SrAs2O6 in No. 162 | DFT (PBEsol) | lowest zone-center optical phonon frequency (negative if imaginary) 127.4 1/cm | Tr(κ_L)/3 at 300 K 12.13 W/(m K) | in-plane (⊥ c) lattice thermal conductivity at 300 K 15.04 W/(m K) | c-axis κ_lat at 300 K 6.298 W/(m K) | Tr(κ_L)/3 at 300 K with zero isotopic mass variance 12.18 W/(m K)
VCo2Zn in No. 225 | DFT (PBEsol) | atomic volume 11.2 Å³ per atom
Ti4InSiC2 in No. 187 | vdW-DF-C09 (remark: doubtful: it includes the strain energy of another functional's geometry) | E_form -0.85 eV/atom
FrPtCl5F in No. 8 | hybrid DFT (HSE06) (remark: doubtful: the cell and its end members may not have kept one structure) | energy of mixing ΔE_mix (reference states: FrPtF6 and FrPtCl6, both in space group R-3m) -5.601 meV per atom